Computed values

formula, theory, remark, result
"F-doped Janus 2H-WSSe monolayer, F on the S sublattice, free-standing", r²SCAN+rVV10, not checked against measurements, neutral formation energy from F2 gas and α-S -0.09 eV
O substitutional at the Se site of freestanding single-layer 1T-ZrSe2, HSE06, not checked against measurements, "E_form (neutral, O2(g) and Se(s) reservoirs) -2.51 eV"
in-plane F_S + V_S pair in a suspended 2H-MoS2 monolayer, r²SCAN+rVV10, not checked against measurements, neutral formation energy from F2 gas and α-S 2.00 eV
Sn_W-V_Se defect pair in a free-standing 2H-WSe2 monolayer, rev-vdW-DF2, "a lower bound, as the guest's own compounds aren't counted; not checked against measurements", "E^f[D^0] at the W-rich limit, with α-Sn as the Sn reservoir 4.84 eV; E^f[D^0] at the Se-rich limit, with α-Sn as the Sn reservoir 4.10 eV"
vacancy of S in free-standing monolayer WS2 (2H) under 2% biaxial compression, r²SCAN+rVV10, not checked against measurements, "neutral-defect formation energy with μ_S from α-S 2.69 eV; defect formation energy in the neutral charge state, W-rich limit 1.44 eV; defect formation energy in the neutral charge state, S-rich limit 2.69 eV"
"h-BN (monolayer, freestanding) with O_B and an adjacent H adatom", rev-vdW-DF2, "the same atoms are lower as another defect; depends on the cell's size; a lower bound, as the guest's own compounds aren't counted; not checked against measurements", "E_f(q=0) under B-rich conditions with O and H from O2 and H2 gas, respectively 5.03 eV; E_f(q=0) under N-rich conditions with O and H from O2 and H2 gas, respectively 2.48 eV"
"1T-ZrS2 (monolayer, free-standing), defect: Bi adatom", rev-vdW-DF2, not checked against measurements, neutral defect formation energy relative to bulk Bi 1.72 eV
"1T-SnS2 (monolayer, free-standing), defect: Pd adatom", r²SCAN+rVV10, not checked against measurements, uncharged-defect formation energy (μ_Pd from bulk fcc Pd) 0.80 eV
C replacing one Se atom in isolated 1L pentagonal PdSe2, HSE06, a hybrid suits the metal reservoir poorly; not checked against measurements, formation energy when neutral (from graphite and solid Se) 3.52 eV
K adsorbed on free-standing single-layer 2H-MoSe2, HSE06, depends on the cell's size; not checked against measurements, neutral defect formation energy referenced to bcc K -0.44 eV
Au on Mo's site in free-standing monolayer 2H-MoTe2, r²SCAN+rVV10, "a lower bound, as the guest's own compounds aren't counted; not checked against measurements", "ΔEf, neutral charge state, Mo-rich, Au supplied by fcc Au 3.40 eV; ΔEf, neutral charge state, Te-rich, Au supplied by fcc Au 2.74 eV"
fluorine atom replacing sulfur in a free-standing GaS monolayer, rev-vdW-DF2, "a lower bound, as the guest's own compounds aren't counted; not checked against measurements", "ΔEf, neutral charge state, Ga-rich, F supplied by F2 gas -2.04 eV; ΔEf, neutral charge state, S-rich, F supplied by F2 gas -0.76 eV"
Ge on Sn's site in free-standing monolayer SnO, HSE06, "a lower bound, as the guest's own compounds aren't counted; not checked against measurements", "defect formation energy in the neutral charge state, Sn-rich limit, bulk diamond-cubic Ge as the Ge reservoir 0.35 eV; defect formation energy in the neutral charge state, O-rich limit, bulk diamond-cubic Ge as the Ge reservoir -2.00 eV"
single C atom adsorbed on suspended single-layer black phosphorus, HSE06, the same atoms are lower as another defect; not checked against measurements, formation energy when neutral (from graphite) 3.16 eV
Au on Pd's site in free-standing monolayer PdS2 (pentagonal), HSE06, a hybrid suits the metal reservoir poorly; not checked against measurements, formation energy when neutral (from fcc Au and fcc Pd) 1.79 eV
tin atom replacing indium in a free-standing InSe monolayer, rev-vdW-DF2, "a carrier spreads over the cell; a lower bound, as the guest's own compounds aren't counted; not checked against measurements", "E^f[D^0] at the In-rich limit, with α-Sn as the Sn reservoir 1.00 eV; E^f[D^0] at the Se-rich limit, with α-Sn as the Sn reservoir 0.11 eV"
carbon atom replacing oxygen in a free-standing BiOCl monolayer, r²SCAN+rVV10, not checked against measurements, formation energy when neutral (from graphite and O2 gas) 7.90 eV
P on Se's site in free-standing monolayer SnSe (puckered), HSE06, depends on the cell's size; not checked against measurements, formation energy when neutral (from black P and solid Se) 1.84 eV
Os substitutional at the Pt site of freestanding single-layer 1T-PtSe2, HSE06, a hybrid suits the metal reservoir poorly; not checked against measurements, formation energy when neutral (from hcp Os and fcc Pt) 1.88 eV
adatom of H on the S face on free-standing monolayer MoSSe (Janus 2H), r²SCAN+rVV10, not checked against measurements, "E_f(q = 0), H2 gas reference 1.51 eV"
single layer of 2H-WTe2 in vacuum with two adjacent tellurium atoms missing from the same plane, r²SCAN+rVV10, not checked against measurements, neutral defect formation energy relative to bulk Te 4.84 eV